First-principles data

According to r2SCAN molecular dynamics, the recoil ejection of Cl from the surface of initially clean Cu(110) surface with Cl at a coverage of 8.4 × 10¹⁴ cm⁻² (Cl atom 0.41 Å below the topmost atom, with 3 Cl-Cu bonds to the surface, recoil along the outward surface normal, 0.72 nm² cell, 0 K) (remark: not checked against measurements) has an outward kinetic energy left to the Cl once it has escaped (estimated after a recoil of 3.584 eV) of 0.13 eV and an outward kinetic energy left to the Cl once it has escaped (estimated after a recoil of 4.734 eV) of 1.37 eV. At the r2SCAN molecular dynamics level, the recoil ejection of Cl from the surface of initially clean Al(110) surface with Cl at a coverage of 2.2 × 10¹⁴ cm⁻² (topmost Cl, bonded to 1 surface Al atom, initial velocity along the outward normal, 0.90 nm² supercell, T = 0 K) (remark: not checked against measurements) shows an outward kinetic energy left to the Cl once it has escaped (estimated after a recoil of 5.266 eV) of 0.47 eV and an outward kinetic energy left to the Cl once it has escaped (estimated after a recoil of 5.61 eV) of 0.97 eV.